DFT results

monoclinic C8H4O4Sn in C2, #5, (10-1) facet, outermost layer O, subsurface HO / r2SCAN+rVV10 / surface formation energy 0.25 J/m^2
Zr5Ge0.75Pt2.25 in P63/mcm, #193, statistically disordered mixed crystal / DFT-r2SCAN / enthalpy of formation -0.87 eV per atom
monoclinic InSiSe3 in C2/m, #12, arsenic substituting for selenium (As_Se), 4i site at (0.31, 0, 0.39), under the growth conditions most favorable for the defect / r2SCAN+rVV10 with HSE06 band edges / ΔE_f(q = -1) with the Fermi energy at the VBM 1.06 eV
BeCdGe2As4 in I-4, (001) surface, ending in half a plane of CdGe over 2 As, from the bulk band edges / DFT-r2SCAN / electron affinity χ 3.73 eV
N-niobium pentoxide in C2/m, #12 / DFT-r2SCAN / enthalpy of formation -2.88 eV per atom; vs measured: Nb2O5 (phase not stated): formation enthalpy -462.96 kcal/mol, or -2.868 eV/atom (298 K)
AlSiCN in P3m1, Al and Si on each other's sites, charge: 0 / DFT-r2SCAN / site-exchange energy for two neighboring atoms 1.19 eV
orthorhombic K3Na2SnP3 in Cmce, #64, phosphorus monovacancy (V_P), 16g site at (0.16, 0.22, 0.6) / DFT-HSE06 (remark: further charges may be stable) / transition level ε(2+/+) measured from the VBM 0.02 eV / transition level ε(2+/+) measured down from the CBM 1.81 eV / transition level ε(+/0) measured from the VBM 1.50 eV / transition level ε(+/0) measured down from the CBM 0.33 eV
Be2Ge2AsP3 in C2, V on Ge's site, in the growth that favours it most / r2SCAN with HSE06 band edges / E_form (E_F at midgap) 1.53 eV
tetragonal MgZnSe2 in P-4m2, #115, iron substituting for magnesium (Fe_Mg), defect formation energy minimized over growth conditions / r2SCAN+rVV10 with HSE06 band edges / ΔE_f(q = +2) with the Fermi energy at the VBM -0.12 eV / ΔE_f(q = +1) with the Fermi energy at the VBM -0.80 eV / ΔE_f(q = 0) with the Fermi energy at the VBM 0.26 eV / ΔE_f(q = -1) with the Fermi energy at the VBM 3.14 eV
tetragonal HgZnS2 in P-4m2, #115, antisite sulfur on the mercury sublattice (S_Hg) / DFT-HSE06 / transition level ε(+/0) measured from the VBM 0.36 eV / transition level ε(+/0) measured down from the CBM 1.18 eV
Ca2SeS in R-3m, (10-17) surface, ending in half a plane of Se over Ca, from the bulk band edges / DFT-HSE06 / ionization energy 5.73 eV
orthorhombic-I zirconia / DFT-r2SCAN / NN Zr–O separation 2.05 angstrom
tetragonal MgHgSe2 in P-4m2, #115, chromium substituting for magnesium (Cr_Mg) / r2SCAN+rVV10 with HSE06 band edges (remark: further charges may be stable) / number of unpaired electrons (q = +2) 2 / number of unpaired electrons (q = +1) 3 / number of unpaired electrons (q = 0) 4
monoclinic barium hexahydroxocuprate(II) in P21/c, #14, (010) facet, outermost layer H, subsurface a half-occupied layer of O4H2 and BaH / DFT-r2SCAN / surface formation energy 0.62 J/m^2
monoclinic C14H9Cu2N5S2 in P21, #4 / r2SCAN+rVV10 / exfoliation energy normalised by in-plane area 26.2 meV/Å² / energy per atom required to isolate a layer from the bulk 33 meV per atom / interlayer binding energy without relaxation of the isolated layer 34.5 meV/Å² / IE (monolayer) 3.12 eV
Mg2In2Se5 in P-3m1, Se on In's site / r2SCAN+rVV10 with HSE06 band edges / 0–0 transition energy for electron capture starting from charge state 0 0.55 eV / relaxation energy for electron capture in charge state 0 0.57 eV / mean phonon energy ħω for electron capture at q = 0 21 meV / Huang–Rhys factor (lower bound) for electron capture in the 0 charge state 27.1 / classical ΔE_b for nonradiative electron capture at charge 0 0.00 eV
Rh0.5In1.5O3 in R-3c, #167, statistically disordered mixed crystal / DFT-r2SCAN / enthalpy of formation -1.56 eV per atom
tetragonal AlV2O4 in I41/amd, #141, (110) facet, outermost layer a half-occupied layer of Al, subsurface V2O4 / DFT-r2SCAN / site-projected magnetic moment of the outermost V atoms 1.45 Bohr magnetons
VCoGe in Pnma, (210) surface, ending in Ge over V / DFT-r2SCAN / workfunction 4.78 eV
monoclinic erbium chloride in C2/m, #12 / r2SCAN+rVV10 / basal spacing of the crystal 5.91 angstrom / distance of closest approach between atoms of different layers 3.68 angstrom
ThNI in P4/nmm, I on N's site / r2SCAN+rVV10 with HSE06 band edges / number of unpaired electrons (q = +2) 0.00 / number of unpaired electrons (q = +1) 1
Ba4ErRu3O12 in Cm, (11-1) surface, ending in BaO over BaO3 / DFT-r2SCAN (remark: 4f levels left out) / direction-averaged surface stress (tensile positive) 0.6 N/m
monoclinic Ca3YV4O12 in Pm, #6, (100) facet, outermost layer 2 O, subsurface O / DFT-r2SCAN / workfunction 3.75 eV
Cr3Si in Pm-3n, (100) surface, ending in Cr over Cr2Si / DFT-r2SCAN / workfunction 3.50 eV; vs measured: Cr3Si (phase not stated): work function 3.23 eV (1400 K, thermionic emission)